PBEsol gives SrNi₁₂B₆ (R3̄m, rhombohedral) (geometry optimized at the r²SCAN level) a Sharvin conductance per unit area through the (0001) plane of 0.529 ×10¹⁵ S/m², a Sharvin conductance per unit area through the (101̄0) plane of 0.527 ×10¹⁵ S/m², a Sharvin conductance per unit area through the (112̄0) plane of 0.516 ×10¹⁵ S/m² and a Sharvin conductance per unit area through the (101̄1) plane of 0.522 ×10¹⁵ S/m². PBEsol gives AuTe₂Cl (Cmcm, orthorhombic) (r2SCAN-relaxed structure, a < c < b) (remark: without dispersion, so weakly bound layers or chains may lie too far apart; its Fermi surface is small, so slight doping could change this greatly) a Sharvin conductance per unit area through the (111) plane of 0.0592 ×10¹⁵ S/m². LAK gives BaPd (Cmcm, orthorhombic) (r2SCAN-relaxed structure, a < c < b) a Sharvin conductance per unit area through the (001) plane of 0.0906 ×10¹⁵ S/m², a Sharvin conductance per unit area through the (100) plane of 0.0589 ×10¹⁵ S/m², a Sharvin conductance per unit area through the (010) plane of 0.0634 ×10¹⁵ S/m², a Sharvin conductance per unit area through the (110) plane of 0.0600 ×10¹⁵ S/m², a Sharvin conductance per unit area through the (101) plane of 0.0826 ×10¹⁵ S/m² and a Sharvin conductance per unit area through the (011) plane of 0.0912 ×10¹⁵ S/m². HSE06 gives La3Pt3Bi4 (I-43d) (r2SCAN structure) (remark: without dispersion, so weakly bound layers or chains may lie too far apart) a Sharvin conductance per unit area through the (001) plane of 0.194 ×10¹⁵ S/m², a Sharvin conductance per unit area through the (110) plane of 0.183 ×10¹⁵ S/m² and a Sharvin conductance per unit area through the (111) plane of 0.185 ×10¹⁵ S/m². r2SCAN+SOC gives rock-salt TaC (remark: not checked against measurements) a Sharvin conductance per unit area through the (001) plane of 0.937 ×10¹⁵ S/m², a Sharvin conductance per unit area through the (110) plane of 1.07 ×10¹⁵ S/m², a Sharvin conductance per unit area through the (111) plane of 1.14 ×10¹⁵ S/m² and a direction-averaged specific Sharvin conductance of 1.07 ×10¹⁵ S/m². LAK predicts that alpha-Ti₂Be₁₇ (geometry optimized at the r²SCAN level) has a Sharvin conductance per unit area through the (0001) plane of 0.409 ×10¹⁵ S/m², a Sharvin conductance per unit area through the (101̄0) plane of 0.433 ×10¹⁵ S/m², a Sharvin conductance per unit area through the (112̄0) plane of 0.425 ×10¹⁵ S/m² and a Sharvin conductance per unit area through the (101̄1) plane of 0.423 ×10¹⁵ S/m². LAK predicts that Pd₅CdP (P4/mmm, tetragonal) (geometry optimized at the r²SCAN level) has a Sharvin conductance per unit area through the (001) plane of 0.500 ×10¹⁵ S/m², a Sharvin conductance per unit area through the (100) plane of 0.410 ×10¹⁵ S/m², a Sharvin conductance per unit area through the (110) plane of 0.447 ×10¹⁵ S/m², a Sharvin conductance per unit area through the (101) plane of 0.464 ×10¹⁵ S/m² and a Sharvin conductance per unit area through the (111) plane of 0.468 ×10¹⁵ S/m². r²SCAN gives Bi₂Ta₃S₆ (P6₃/mcm, hexagonal) (geometry optimized at the r²SCAN level) a Sharvin conductance per unit area through the (0001) plane of 0.137 ×10¹⁵ S/m², a Sharvin conductance per unit area through the (101̄0) plane of 0.218 ×10¹⁵ S/m², a Sharvin conductance per unit area through the (112̄0) plane of 0.221 ×10¹⁵ S/m² and a Sharvin conductance per unit area through the (101̄1) plane of 0.223 ×10¹⁵ S/m². LAK predicts that LaRh₃ (P6₃/mmc, hexagonal) (geometry optimized at the r²SCAN level) has a Sharvin conductance per unit area through the (0001) plane of 0.468 ×10¹⁵ S/m², a Sharvin conductance per unit area through the (101̄0) plane of 0.563 ×10¹⁵ S/m², a Sharvin conductance per unit area through the (112̄0) plane of 0.589 ×10¹⁵ S/m² and a Sharvin conductance per unit area through the (101̄1) plane of 0.570 ×10¹⁵ S/m². HSE06 gives La₃Pt₄ (R3̄, rhombohedral) (geometry optimized at the r²SCAN level) a Sharvin conductance per unit area through the (0001) plane of 0.335 ×10¹⁵ S/m², a Sharvin conductance per unit area through the (101̄0) plane of 0.225 ×10¹⁵ S/m², a Sharvin conductance per unit area through the (112̄0) plane of 0.222 ×10¹⁵ S/m² and a Sharvin conductance per unit area through the (101̄1) plane of 0.315 ×10¹⁵ S/m². r²SCAN predicts that K₃Au₅In (Imma, orthorhombic) (r2SCAN-relaxed structure, a < c < b) has a Sharvin conductance per unit area through the (001) plane of 0.174 ×10¹⁵ S/m², a Sharvin conductance per unit area through the (100) plane of 0.238 ×10¹⁵ S/m², a Sharvin conductance per unit area through the (010) plane of 0.172 ×10¹⁵ S/m², a Sharvin conductance per unit area through the (110) plane of 0.238 ×10¹⁵ S/m², a Sharvin conductance per unit area through the (101) plane of 0.218 ×10¹⁵ S/m² and a Sharvin conductance per unit area through the (011) plane of 0.173 ×10¹⁵ S/m². HSE06 gives HfNi3 (P63/mmc) (r2SCAN structure) a Sharvin conductance per unit area through the (0001) plane of 0.381 ×10¹⁵ S/m², a Sharvin conductance per unit area through the (101̄0) plane of 0.192 ×10¹⁵ S/m², a Sharvin conductance per unit area through the (112̄0) plane of 0.194 ×10¹⁵ S/m² and a Sharvin conductance per unit area through the (101̄1) plane of 0.298 ×10¹⁵ S/m².